Q: What does r2SCAN+rVV10 give for F/Si(100), coverage 13.5 F nm⁻², adsorbed on the clean p(2×2) buckled-dimer reconstruction (1.18 nm² surface cell) (remark: a rebuilt layer, which a real surface needn't reach)?
A: The ⟨q_Bader⟩, added F, CN_Si = 1 is -0.86 e and the mean F-Si bond distance for added F coordinated to 1 Si is 1.584 Å.

Q: What does rev-vdW-DF2 give for the band of the Mo-F stretch of F bonded to Mo (mixed with the Al-O stretch of OH bonded to two Al; one mode per cell) at the reacting site before the step O-H* + (O)2MoF4* → (O)3MoF3* + HF (earlier: MoF6 binds at O-H and loses F as HF, then the grafted group loses F as HF to another O-H) on hydroxylated α-Al2O3(0001) slab bearing 15.3 bridging OH per square nanometer of surface (cell area 1.4 nm²)?
A: The average length of the stretching bonds is 1.926 Å.

Q: What does GGA-PBEsol give for vacancy-mediated vanadium diffusion on the tantalum sublattice in alpha-tantalum (path: the lowest for long-range travel)?
A: The migration energy barrier is 0.97 eV.

Q: What does HSE06+rVV10 on r2SCAN+rVV10 geometries give for one Cr atom on free-standing pristine monolayer 1H-MoS2, at 6% biaxial tension (remark: not checked against measurements; assumes that the spin changes freely)?
A: The barrier to cross the sheet from its landing position is 1.14 eV.

Q: What does DD-PBE0 on HSE06 geometries give for a substitutional chromium atom in Ge (germanium) (at the measured lattice, charge 0, spin 1, about Td symmetry, nucleus: Ge with 3 Ge at 2.45 Å and 1 Cr at 2.48 Å, 2.48 Å from the atom with the most spin, mean of 4 alike) (remark: may be spin-contaminated)?
A: The integrated spin magnetization in the atom's Voronoi volume is -0.122 electrons.

Q: What does r2SCAN+rVV10 give for monoclinic (P21/c) ZrO2 with Sc on 6.25% of the cation sites and Cl on 3.12% of the anion sites (stress-free, one quasi-random Zr30Sc2O62Cl2 cell)?
A: The β is 98.9 deg and the volume per cation is 35.17 Å³.

Task: estimate the HSE result for interstitial hydrogen neighboring a silicon dopant on a gallium site in GaP (gallium phosphide) (charge +1, spin 1/2, about C3v symmetry, nucleus: Ga with 4 P at 2.35 to 2.36 Å, 5.68 Å from the atom with the most spin, mean of 3 alike) (remark: this charge is never the stable one; the isotropic part lacks core polarization).
Answer: A_iso(⁶⁹Ga) 30.9 MHz and anisotropic part (A∥ − a_iso)/2 of the ⁶⁹Ga hyperfine interaction 2.21 MHz

Q: What does optB88-vdW//rev-vdW-DF2 give for the reaction Ru(cyclo[CCHCHCHCHCH])(chd)* → Ru(chd)* + cyclo[CCHCHCHCHCH]* on Al/Ru-terminated RuAl(110) (chd: 1,3-cyclohexadiene) (remark: the same calculation in rev-vdW-DF2 missed its lab check; an adsorbate's ring lies on the surface, and has nearly left its metal)?
A: The transition-state energy relative to the adsorbed reactant is 1.29 eV.

Q: What does HSE give for polar orthorhombic (Pca21) Hf0.5Zr0.5O2 with Sc on 3.12% of the cation sites and F on 1.56% of the anion sites (stress-free, one quasi-random Zr16Hf15ScO63F cell, single domain, axis 1 the long one and 3 along the polarization as counted from fluorite) (remark: not checked against measurements)?
A: The second-order elastic constant C44 is 93 GPa, the second-order elastic constant C55 is 87 GPa and the second-order elastic constant C66 is 127 GPa.

Task: estimate the DD-r2SCAN result for a tungsten dopant on a hafnium site neighboring an aluminum dopant on a zirconium site in HfZrO4 (HZO) in Pc (alloy with ordered site occupancies, energetically preferred defect structure taken separately for each charge) (remark: the supercell may bias an open shell's anisotropy; not checked against measurements).
Answer: ∂E^f/∂ε_biax, (001) plane, tensile ε > 0, q = -1, E_F = VBM 104 meV/% and linear coefficient of E_f(ε) for uniaxial stress in the [100] direction, ε > 0 in tension, charge state -1, ε_F at the VBM 23 meV/%

Q: What does RPBE//r2SCAN+rVV10 give for the removal of one surface atom as SiI(g) on H-capped 4H-SiC(0001) with 1.0 H per nm² swapped for I (one H on every top Si before exchange) (0.98 nm² surface cell) (remark: not checked against measurements; an upper bound; on the hexagonally stacked one of this polytype's two terraces)?
A: The removal energy at the easiest site found, with any ligands taken from the surface is 7.91 eV.

Task: estimate the optB86b-vdW on r2SCAN geometries result for Ga on Ti's site in RuTi in Pm-3m (remark: not checked against measurements).
Answer: heat of solution of gallium (references: bulk Ga and bulk Ti) 0.20 eV

Q: What does PBEsol on HSE06 geometries give for a sodium dopant on a zinc site neighboring a copper dopant on a zinc site in ZnO (zinc oxide) (charge 0, spin 1, about Cs symmetry, nucleus: O with 1 Cu at 1.84 Å, 2 Zn at 1.97 Å and 1 Na at 2.25 Å, 1.84 Å from the atom with the most spin) (remark: the sign means little, as η is near 1)?
A: The e²qQ/h for ¹⁷O is -3.14 MHz.

Q: What does r2SCAN+rVV10 give for a bilayer of SnSSe (S-Sn-Se from the bottom) on PtSe2 in AbC AbC stacking (sites lettered from the bottom, anions in capitals, strained to a common lattice) (remark: not checked against measurements)?
A: The computed E_gap is 0.56 eV.

Task: estimate the harmonic transition-state theory on rev-vdW-DF2 result for Rh(acac)(CO)2* → Rh(CO)2* + acac* on Rh(211) with 11.2 B per nm² preadsorbed (1.78 nm² cell, acac: acetylacetonate) (remark: this method missed its lab check on clean surfaces' barriers; the surface itself rearranges; no saddle, and the path may rise further; may be too fast, as any rise to the separated fragments isn't counted).
Answer: log₁₀ of the forward rate constant k_f (s⁻¹) at 200 °C 5.1, log₁₀ of the forward rate constant k_f (s⁻¹) at 300 °C 6.5 and log₁₀ of the forward rate constant k_f (s⁻¹) at 400 °C 7.5

Q: What does LC-ωPBE-D3(BJ)/SMD//B3LYP-D4 give for the aqueous cleavage of the Ti-N bond of Ti(OOH)(OH)2-NHTi(OH)3 (a cluster model of titanium nitride in peroxide) by F⁻ (pathway with the entering group first bound to the metal, at 1 M etchant with 3 more explicit waters) (remark: this method missed its lab check; the metal has fewer neighbors than in many solids, so may react far more easily than its film; the metal may hold too few waters; ωB97M-V's barriers on metals are below measured ones; forms with a further bridge, which can be much lower, were left out)?
A: The effective activation Gibbs energy at 25 °C (maximum rise above the lowest preceding minimum, reactants included) is 32.0 kJ mol⁻¹ and the log10 k (Eyring, per bond, k in s⁻¹, 25 °C, 1 M etchant) is 7.2.

Q: What does r2SCAN ΔSCF on r2SCAN+rVV10 geometries give for a C atom (in C2H5; bonded to 3 H and C) of the adsorbed product of the step ZnEt2 → ZnEt* + Et* on clean Cu(110) (θ = 0.93 nm⁻²) (remark: not checked against measurements; the product may have lower forms)?
A: The C 1s core-level shift vs. C bonded to 3 H and C in gaseous DEZ (adsorbate-free surface work function added) is -1.71 eV, the initial-state part of the C 1s shift (relative to C bonded to 3 H and C in gaseous ZnEt2, after adding the adsorbate-free surface's work function) is 0.58 eV and the final-state (screening) part of the C 1s shift (relative to C bonded to 3 H and C in gaseous ZnEt2, after adding the adsorbate-free surface's work function) is -2.29 eV.

Q: What does harmonic transition-state theory on r2SCAN+rVV10//rev-vdW-DF2 give for the Si3H8* → SiH3SiH2SiH2* + H* step on PtSi(011) with Si termination, axes b < a < c, and 5.1 F per nm² preadsorbed (surface cell area 1.58 nm²) (remark: the same calculation in rev-vdW-DF2 missed its lab check on clean surfaces' barriers; any barrier to entering the layer is left out)?
A: The log10 of the probability of reaction per impinging gas molecule at 300 °C, provided the layer does not block it is -3.8.

Q: What does ωB97M-V//ωB97X-D3(BJ) give for GeH4 + SiF2 → GeH3SiHF2 (insertion, gas phase) (remark: this method missed its lab check on activation energies)?
A: The ΔH‡(298 K) relative to separated reactants on the singlet surface is 138.4 kJ mol⁻¹.

Task: estimate the r2SCAN+rVV10 result for HBr adsorbed on bare tetragonal SrTiO3(001) with SrO termination (adsorbed without dissociation, 0.83/nm²) (remark: not checked against measurements; the real surface's reconstruction is left out; at best metastable, as a reacted form is lower in r2SCAN+rVV10).
Answer: adsorption energy, negative when adsorption is favourable -0.43 eV

Task: estimate the r2SCAN with half a core hole result for an O atom (neighbours In at 2.11 Å (which has 5 O), In at 2.11 Å (5 O), In at 2.12 Å (5 O); 2.59 Å from the defect) at an O vacancy (charge +2; the missing O was bonded to 4 In; nearest metals In at 2.3 Å, In at 2.5 Å, In at 2.6 Å, Zn at 3.2 Å and In at 3.4 Å) in amorphous mixed oxide of indium, gallium and zinc in the atomic proportions 4:2:3 (remark: such values missed their lab check; a learned potential made the glass).
Answer: O K-edge NEXAFS onset shift referenced to the same atom without the defect 0.09 eV and shift in the center of gravity of the O K-edge absorption relative to the same atom without the defect -0.06 eV

Q: What does HSE06//r2SCAN+rVV10 give for a single Rh adatom on monolayer 1T-HfS2 (remark: the same calculation in r2SCAN+rVV10 missed its lab check on barriers)?
A: The surface migration energy by the hopping mechanism, easiest direction is 0.863 eV.

Q: What does HSE06 on r2SCAN geometries give for the In knock-on in As2GaIn (CuAu-ordered zinc blende, PKA bonded to 4 As, 144-atom supercell, 0 K, recoil along [1 0.68 -0.52], 62° from the nearest bond direction, impact parameter 1.3 Å to the As atom 4.7 Å ahead, single trajectory at E_PKA = 10.9 eV) (remark: not checked against measurements)?
A: The maximum potential energy along the trajectory relative to the perfect crystal is 8.74 eV.

Task: estimate the PBE0-D3(BJ)//ωB97X-D3(BJ) result for the gas-phase dissociative electron attachment e⁻ + NbCl4(OiPr) → NbCl4⁻ + OiPr (remark: not checked against measurements).
Answer: thermochemical threshold E_th(0 K) 0.73 eV

Task: estimate the r2SCAN+rVV10//rev-vdW-DF2 result for the surface reaction SiHCl3* → SiHCl2* + Cl* on silicon-terminated TaSi2(10-12) precovered with 7.9 CH3O/nm² (surface cell area 1.53 nm²) (remark: the same calculation in rev-vdW-DF2 missed its lab check on clean surfaces' barriers; the layer has a lower arrangement that the search missed; the surface itself rearranges; counts from the reactant's rearranged layer; the top may be too high, as its layer is in a higher form than the reactant's; the search may have missed a lower arrangement of the layer; may include a further rebuilding of the surface; the barrier may be too low, as DFT didn't follow the whole path).
Answer: energy of the activated complex relative to the reactant in the gas phase 0.57 eV

Task: estimate the PBEsol on HSE06 geometries result for the tin vacancy neighboring a tantalum dopant on a tin site in tetragonal rutile tin dioxide (charge -2, spin 1/2, about C1 symmetry, nucleus: Sn with 6 O at 1.93 to 2.12 Å, 2.1 Å from the atom with the most spin) (remark: the isotropic part lacks core polarization).
Answer: ¹¹⁹Sn isotropic hyperfine parameter 222 MHz and anisotropic part (A∥ − a)/2 of the ¹¹⁹Sn hyperfine interaction 4.70 MHz

Task: estimate the r2SCAN+rVV10 result for the reaction Si-O + HBr → Si-Br + H-O of one molecule with one Si-O bond in SiO2 (amorphous, ordinary density, from bond switching) (at one typical 1.6 Å bond of the attacked SiO4 unit, leaving O shared by 2 Si with a bond angle of 147°, product-state values) (remark: the glass is a bond-switching model; the attacked bond doesn't fully break).
Answer: atoms-in-molecules (AIM) charge on the Si undergoing attack 3.21 e, Bader charge on the leaving O atom -1.53 e, AIM charge on the bromine atom from the reactant molecule -0.66 e and AIM charge on the hydrogen atom being transferred 0.68 e

Task: estimate the r²SCAN result for the oxygen vacancy neighboring a magnesium dopant on an aluminum site in rhombohedral perovskite lanthanum aluminate (lowest-energy structure taken separately for each charge) (remark: rough, as the host's stress is far from linear; the supercell may bias an open shell's anisotropy; not checked against measurements).
Answer: formation energy sensitivity to equibiaxial tensile strain in the (001) plane for the defect with charge 0, ∂E_form/∂ε -93 meV/%, strain derivative of the defect formation energy for uniaxial stress along [100] (tensile strain positive), charge state 0, minimum over defect orientations -51 meV/% and highest slope of formation energy vs. tensile strain among defect orientations, uniaxial stress along [100], charge 0 1 meV/%

Q: What does LAK on r2SCAN geometries give for MgZnO2 (Pmc2₁) with 12.5% Zr substitution for Zn (2.6×10²¹ cm⁻³) (ordered alloy, neutral dopants in a periodic supercell, undoped r2SCAN lattice parameters, without SOC) (remark: not checked against measurements; the host is distorted throughout the cell; the valence band edge is ill-defined)?
A: The computed ⟨E⟩ − E_v of the impurity band in the bandgap is 1.89 eV, the computed lower edge of the in-gap impurity band relative to the VBM is 1.38 eV, the computed upper edge of the in-gap impurity band relative to the VBM is 2.09 eV, the proportion of in-gap impurity band states occupied by electrons is 100 %, the Zr site-projected character of the impurity band (IB) within the bandgap is 2 % and the degree of localisation of the in-gap impurity band on the atoms neighbouring Zr is 2 %.

Task: estimate the r2SCAN+rVV10//rev-vdW-DF2 result for the SiH3N(CH3)2 adsorbate on the Si termination of TiSi2(111) (C54 structure) with an existing bromine adlayer of 8.8 atoms nm⁻² (surface cell area 1.36 nm²) (remark: the same calculation in rev-vdW-DF2 missed its lab check on clean surfaces; the surface itself rearranges; an adsorbed state may be short-lived; it may split as it lands; the layer has a lower arrangement that the search missed; may include a further rebuilding of the surface; the layer is metastable; it binds differently on the clean surface).
Answer: adsorption energy relative to that on the clean surface (positive = destabilized) 0.63 eV

Q: What does HSE06 (relaxed in HSE06) give for oxygen vacancy in amorphous mixed In–Ti oxide, metal ratio In:Ti = 5:1 (mean over sites, E_F = E_CBM, vs. ½O2) (remark: a learned potential made the glass; not checked against measurements; single trapped electrons weren't searched, and may be lower in hybrids; some of its traps are shallow in r2SCAN, and may ionise in a larger cell)?
A: The E^f (q = 0) is 3.39 eV.

Task: estimate the HSE06 on r2SCAN geometries result for an In atom (bonded to 4 O; 3.85 Å from the defect) at an O vacancy with one H 2.6 Å away (charge -1; as H on metal; the missing O was bonded to 3 In; the metals nearest to the vacant site are In at 1.7 Å, In at 1.8 Å, In at 2.3 Å, In at 3.1 Å and Ga at 3.4 Å) in amorphous mixed oxide of indium, gallium and zinc in the atomic proportions 2:1:1 (remark: such values missed their lab check, which had only other elements; a learned potential made the glass; it may ionize in a larger cell; metals trap two of the electrons, and in HSE06 such forms are almost never as stable as charge +1).
Answer: C_Q(¹¹⁵In) 152 MHz